Simulation summary

formula, space group, system, method, remark, result
ordered Ba0.75Ca0.25, P4/mmm, "(110) slab, 13.5 Å film", r2SCAN+SOC, -, workfunction 2.4 eV
Co2IrTi3, P-3m1, -, HSE06, -, magnetization M 0.4 μB/atom
Fe3Ni4Ga, I4/mmm, "(100) surface, 5.3 Å film", r2SCAN, doubtful: it includes the strain energy of another functional's geometry, surface energy 2.2 J/m²
ZrP, R3m, "point defect As_P (site 2 of 2), 1 in 14", HSE06, -, density of states within about 0.4 eV of the Fermi energy 0.209 states/eV per atom
Ru2RhPt, P4mm, "neutral Ru vacancy (next to 4 Rh and 8 Ru), 32-atom cell", PBEsol, -, density of states within about 0.4 eV of the Fermi energy 1.147 states/eV per atom
Cr2Ti, -, "(10-10) slab, about 8 Å thick, with Mo for the outermost Cr", r2SCAN, -, density of states within about 0.2 eV of the Fermi energy 0.946 states/eV per atom
Bi2SbSe3, P-3m1, "point defect Bi_i^{0}, 36-atom cell, from the pure elements", PET-MAD-S 1.6+D3(BJ) (machine-learned potential), -, defect formation energy 1.9 eV
Au2Mg5Ba, Immm, "(010) slab, 12.4 Å film", r2SCAN, -, surface energy 0.7 J/m²
PdTiZr2Te8, -, "point defect Va_Te^{0} (site 6 of 8) in a sheet, 36-atom cell", HSE06, -, calculated widest band gap in the vicinity of the Fermi level 0.307 eV; calculated gap between the highest occupied and lowest unoccupied levels 0.138 eV
V2Ti, P6_3/mmc, -, LDA, -, calculated band gap E_g 0.0 eV
ZnRuHf2, P4/mmm, -, PBEsol, -, bulk modulus B 160 GPa
Hf3S5Se, Cm, -, rev-vdW-DF2, doubtful, CBM effective mass 0.54 m_0
ZnCoY2, Fm-3m, "point defect Zn_Y^{0}, 32-atom cell", r2SCAN, -, average outward relaxation of the first-neighbor shell around the defect -0.089 Å; maximum atomic displacement in the host lattice 0.144 Å
Pd2V5Ti, P-4m2, "point defect Ta_Ti, 1 in 4", r2SCAN-L, doubtful: it includes the strain energy of another functional's geometry, energy of substitution 0.5 eV
InGa3P4, P-4m2, "neutral P-on-In antisite, 32-atom cell", PBE0+SOC, doubtful, calculated widest band gap in the vicinity of the Fermi level 1.240 eV
In2CdGeO6, R3, "point defect Ne_i^{0}, 40-atom cell, from the pure elements", WC, doubtful: it includes the strain energy of another functional's geometry, defect formation energy 2.3 eV
NiBaF6, R-3m, "(11-20) slab, 11.0 Å film", SG4, -, ionization energy 8.2 eV
SnY4Te4, C2/m, "(010) slab, 4.3 Å film", HSE06, doubtful: it includes the strain energy of another functional's geometry, surface energy 0.6 J/m²
Zn6Mg2S2Te5I, Cm, middle pair, PBEsol, doubtful: the reference from which the result counts may be unsound, binding energy E_b of the defect pair (negative for attraction) -0.322 eV
YSc2Al, P4mm, -, PET-OMat-S (machine-learned potential), -, bulk modulus B 56 GPa
Zr3TiSeTe7, P3m1, "P substituting for Te (site 6 of 7), 1 in 21", r2SCAN+D3(BJ), -, energy of substitution 0.8 eV
GaAl5, P-3m1, -, PBEsol, -, density of states within about 0.4 eV of the Fermi energy 0.415 states/eV per atom
WZnCd2O6, P2_1/c, -, PET-MAD-S 1.6+D3(BJ) (machine-learned potential), -, cell volume per atom 11 A^3/atom
GaAuTe2, I-42d, "point defect O_i^{0}, 32-atom cell, from the pure elements", PBEsol, -, defect formation energy -1.0 eV
ordered Cd0.2Hg0.8Te, I-4m2, -, r2SCAN, -, enthalpy of formation -0.3 eV/atom
Ni2PdCoFe4, Pm, "point defect Va_Pd^{0} (next to 2 Co, 8 Fe and 3 Pd), 48-atom cell, from the pure elements", vdW-DF2, doubtful: it includes the strain energy of another functional's geometry, defect formation energy 0.6 eV
ZrRa2O4, I4/mmm, -, HSE06, -, calculated minimum vertical band gap 4.760 eV
InMg7, P-6m2, "point defect Sn_Mg (site 2 of 3), 4.76% Sn", r2SCAN, -, lattice parameter a 6.367 Å; lattice constant c 5.172 Å; average nearest-neighbor distance at the 12-coordinate dopant site 3.190 Å; change in cell volume per atom 0.437 %
Ni2Pd6Fe7Mn, C2, -, r2SCAN, doubtful: the cell and its end members may not have kept one structure, mixing energy relative to Mn4Pd3Ni and Fe4Pd3Ni in the I4/mmm structure 21.15 meV per atom
cubic PdSe2, -, "point defect Na_Pd, 1 in 8", HSE06, -, density of states within about 0.4 eV of the Fermi energy 0.418 states/eV per atom
MgPSe3, R-3, "ultrathin sheet, 2 layers", rVV10, -, EA 4.1 eV
Cu2Y2O5, Pnma, "point defect Li_Cu (4-fold site), 1 in 8", HSE06, "doubtful: a hybrid seldom loses a moment, so this one has probably kept a false state from its start", calculated widest band gap in the vicinity of the Fermi level 1.649 eV; calculated gap between the highest occupied and lowest unoccupied levels 1.649 eV; total spin moment m_s of the cell 0.000 Bohr magnetons; highest spin magnetic moment among all atomic sites 0.696 Bohr magnetons